When oxygen interstitial close to the amorphous HfO2/amorphous In3GaZn2O8 interface (d = 5.4 Å from interface 2 into a-In3GaZn2O8, bonding: 2 O (q = +2), 2 In + 1 Zn (q = -2)) is calculated with r2SCAN (remark: one site in one model; a metastable level in HSE06; the glass itself may hold the carrier; includes a wider rearrangement of the stack; the defect moves or rebonds away from this site; not converged with the cell's size; its depth differs with its charge; the same calculation in HSE06 missed its lab check), the transition level above valence band of amorphous In3GaZn2O8 (0/-1) is 0.33 eV and the transition level above valence band of amorphous In3GaZn2O8 (-1/-2) is 0.40 eV.